crystal & symmetry & system & functional & remark & result & expt. \\
\hline
Mg3SeS2 & #71 & - & r2SCAN+rVV10 & - & density 3.25 g/cm^3; E_hull (compound itself excluded from the hull) 11 meV/atom; cohesive energy 4.00 eV atom⁻¹ & - \\
InAlO2 & Ima2 & - & HSE06 hybrid DFT & - & calculated direct band gap 2.05 eV & - \\
Ca2Er3Te6 & #12 & (131) slab & r2SCAN+rVV10 & - & surface energy σ 0.52 J/m² & - \\
CuAl3As2Te2 & P-4m2 & - & HSE06 hybrid DFT & - & E_f -0.55 eV atom⁻¹ & - \\
Ag2ZnSnTe4 & #82 & (101) slab & r2SCAN+rVV10 & - & surface energy σ 0.40 J/m² & - \\
Ca7Bi3O2 & #139 & (001) slab & r2SCAN+rVV10 & - & surface energy σ 0.55 J/m² & - \\
NiIrSbO6 & #102 & - & r2SCAN+U & - & calculated VBM–CBM gap 0.64 eV & - \\
KCuTiSe3 & #11 & - & r2SCAN meta-GGA & - & density 4.57 g/cm^3; E_hull (compound itself excluded from the hull) 6 meV/atom; cohesive energy 3.99 eV atom⁻¹ & - \\
ZnBeTe2 & #115 & - & HSE06 hybrid DFT & - & calculated direct band gap 2.81 eV & - \\
MgFeC2 & #38 & gap: HSE06, wavelength: 193, period: 100, width: 30, height: 150 & Meep, on PBEsol & - & wire-grid polarisation extinction ratio for 193 nm light 21.4 dB; 193 nm transmittance as a wire-grid polarizer 28 % & - \\
Ag3ZnIn & #198 & wavelength: 633, thickness: 10 & DFT (PBEsol) & - & lowest principal plasma energy 3.67 eV; plasma frequency anisotropy ω_p,mid/ω_p,max along the principal axes 1; reflectivity R(λ = 633 nm) 77 %; quasi-static Q_LSPR (−ε_1/ε_2) at 633 nm 0.87; lightness index L* 90; redness (a*) 0.00 & - \\
GaGeO3 & #162 & temperature: 300, mass of: O, mass: 72.0 & Boltzmann equation in r2SCAN, with O's mass set to 72 & - & orientation-averaged phonon thermal conductivity at 300 K from the Boltzmann transport equation using r²SCAN and a modified mass for one element 16.15 W/(m·K); largest principal value of the r2SCAN BTE lattice thermal conductivity tensor at 300 K with the mass of one element artificially altered 18.38 W/(m·K); lowest directional κ_L at 300 K (r2SCAN, phonon BTE, mass of one element altered) 11.67 W/(m·K); r2SCAN-BTE phonon thermal conductivity anisotropy factor (highest/lowest direction) at 300 K after changing the atomic mass of one element 1.58; isotopically pure average lattice thermal conductivity at 300 K (r2SCAN, BTE, one element's mass changed) 16.30 W/(m·K); mean relative phonon linewidth at 300 K (BTE, r2SCAN, one element's mass changed) 0.94 % & - \\
stannite Cu2ZnGeTe4 & - & - & DFT (PBEsol) & - & density 6.05 g/cm^3; E_hull (compound itself excluded from the hull) 18 meV/atom; total density of states (TDOS) at E_F 0.08 per eV per atom & density = 6.067 g/cm³ (stannite, 300 K, X-ray) \\
InAsTe3 & #11 & - & HSE06 hybrid DFT & - & calculated direct band gap 0.48 eV; calculated band gap including spin-orbit coupling 0.14 eV & - \\
Ba4Sc3O10 & #139 & - & Meep, on r2SCAN & - & wire-grid polarisation extinction ratio for 248 nm light 0.8 dB; 248 nm transmittance as a wire-grid polarizer 97 % & - \\
Pr2Tb3Ga4 & #14 & - & r2SCAN+rVV10 & 4f moments left out & net magnetic moment μ 0.00 μB per atom & - \\
BaCu2Al3 & Cmcm & - & r2SCAN meta-GGA & - & resistivity scaling figure of merit ρ_0 × λ 32.4 10⁻¹⁶ Ω m²; product of bulk resistivity and mean free path along the most favourable axis 23.6 10⁻¹⁶ Ω m²; ρ × λ (worst-case axis) 70.9 10⁻¹⁶ Ω m²; spin polarization P of the electric current (P < 0 for minority spin) 0.00 % & - \\
TiRhAl5 & #123 & - & r2SCAN meta-GGA & - & 1/α at 30.4 nm (TDDFT) 28.7 nm; 1/α at 58.4 nm (TDDFT) 36.0 nm; reflectivity at 30.4 nm (TDDFT) 0.27 %; reflectivity at 58.4 nm (TDDFT) 4.7 % & - \\
Sm2Dy3Ge4 & #14 & (010) slab & r2SCAN meta-GGA & - & surface energy σ 1.22 J/m² & - \\
Bi3SiS6 & #36 & (130) slab & r2SCAN+rVV10 & perhaps lowered by a distortion & surface energy σ 0.26 J/m² & - \\
PbFCl-type BaBrF & - & temperature: 300, grain: 20 & Boltzmann equation in PET-MAD, on a structure that the potential relaxed and DFT didn't & - & mean lattice thermal conductivity κ_L at 300 K (BTE, machine learning potential) 2.18 W/(m·K); highest principal lattice thermal conductivity at 300 K from the Peierls–Boltzmann equation with a machine-learned force field 2.50 W/(m·K); MLIP-BTE phonon thermal conductivity at 300 K, minimised over all directions 1.55 W/(m·K); max-to-min anisotropy ratio of the phonon thermal conductivity at 300 K from BTE calculations with a machine-learned force field 1.61; directionally averaged lattice thermal conductivity κ_L of the isotopically pure crystal at 300 K from the phonon BTE with an ML potential 2.19 W/(m·K); mean relative phonon linewidth at 300 K (BTE, machine-learning potential) 2.72 % & - \\
Sc8C2N3 & #12 & - & r2SCAN meta-GGA & - & bulk modulus 130 GPa & - \\
RbAg3Al2 & #63 & - & r2SCAN meta-GGA & - & V/N 23.0 A^3/atom & - \\
chalcopyrite CuGaTe2 & I-42d & temperature: 300 & Boltzmann equation in r2SCAN & - & average lattice thermal conductivity at 300 K from the Boltzmann transport equation with r2SCAN 11.85 W/(m·K); lowest principal lattice thermal conductivity at 300 K from the phonon Boltzmann equation with r2SCAN force constants 11.84 W/(m·K); r2SCAN Boltzmann-transport lattice thermal conductivity anisotropy (highest/lowest direction) at 300 K 1.00; mean relative phonon linewidth at 300 K (r2SCAN) 1.0 % & thermal conductivity = 0.064 W/(cm K) (chalcopyrite) \\